Formula; System; Functional; Remark; Net s spin on the atom (in its PAW sphere) [electrons]; Net p spin on the atom (in its PAW sphere) [electrons]
amorphous InGaZnO4; "O atom (neighbours Ga at 1.86 Å (which has 4 O), Zn at 1.97 Å (4 O), In at 2.10 Å (4 O); 3.23 Å from the defect) at an O vacancy (charge +1; the missing O was bonded to 2 In and 1 Ga; nearest metals In at 2.1 Å, In at 2.2 Å, Ga at 3.0 Å, In at 3.2 Å and Ga at 3.5 Å)"; LAK on r2SCAN geometries; "a learned potential made the glass; it may ionize in a larger cell; this form is never the stable one in HSE06"; 0.005; 0.051